Q: What does PBEsol ΔSCF on r2SCAN+rVV10 geometries give for a Si atom (bonded to 2 F, and to O of the surface) of intact adsorbed SiF2 on hydroxylated α-Al2O3(0001), with 15.3 bridging OH per nm² (coverage 0.73 per nm²) (remark: its lab check passed, but had no case like this)?
A: The Si 2p3/2 core ionization energy (relative to the vacuum level of the surface with no adsorbate, calibrated using one experimental peak) is 106.15 eV.

Task: estimate the a collision-limit estimate on CCSD(T)//PBE0-D3(BJ) result for the gas-phase reaction SiH3(Me-amd) → SiH3 + Me-amd (Me-amd: N,N'-dimethylacetamidinato) (remark: not checked against measurements; the program warned about an electronic state).
Answer: log10(k∞,max/s⁻¹) at 200 °C -25.3, log10(k∞,max/s⁻¹) at 300 °C -17.6 and log10(k∞,max/s⁻¹) at 400 °C -12.2

Q: What does r2SCAN+rVV10 give for the reaction Si-C + H2O → Si-OH + H-C of one molecule with one Si-C bond in hydrogenated amorphous silicon carbon nitride (SiCN:H) with 21 at.% H (model composition Si46N32C26H28) (transition state for one representative 1.9 Å Si–C bond, attacked Si coordinated by 2 N and 2 C, leaving C by 2 H and 2 Si at 107°, 110° and 112° to that bond) (remark: the glass is a bond-switching model)?
A: The Bader charge on the attacked Si atom is 2.98 e, the partial charge (Bader) on the leaving C is -1.24 e, the Bader charge on the O atom of the molecule is -1.45 e and the Bader charge q(H) of the transferred atom is 0.62 e.

Task: estimate the rev-vdW-DF2//r2SCAN+rVV10 result for MoCl5 adsorbed on a full inhibitor layer of hexafluoroacetylacetone (enol) (bound by Hhfac → C5HO2F6* + ½ H2; 2.8 per nm²), less one molecule per cell, on clean (100)-oriented TiN surface (in-plane cell area 1.78 nm²) (remark: not checked against measurements; its electronic state is in doubt).
Answer: adsorption energy for molecular (undissociated) adsorption, negative if favourable -3.84 eV